Calculated properties

mTASK gives MnPdO4 in C2/m (remark: not the ground state) a maximum site-projected spin moment of 3.289 Bohr magnetons.